Calculated properties

Task: estimate the HISS result for V_O + N near the interface of a-HfO2 on a-InGa3Zn2O8 (2.0 Å deep in a-HfO2, measured from interface 1) (remark: one site in one model; a metastable level in HSE06; the defect moves or rebonds away from this site; includes a wider rearrangement of the stack; the same calculation in HSE06 missed its lab check).
Answer: (+4/+3) charge transition level above the VBM of amorphous InGa3Zn2O8 3.65 eV

Q: What does TASK give for nitrogen on the oxygen site near the interface of a-Al2O3 on a-InGa3Zn2O8 (a-InGa3Zn2O8 side, 2.5 Å from interface 1, local coordination 2 Ga + 2 Zn) (remark: one site in one model; a metastable level in HSE06; includes a wider rearrangement of the stack; not converged with the cell's size; an unsure charge correction; the same calculation in HSE06 missed its lab check)?
A: The (+3/+2) charge transition level above the VBM of amorphous InGa3Zn2O8 is 1.44 eV and the (+2/+1) charge transition level above the VBM of amorphous InGa3Zn2O8 is 1.59 eV.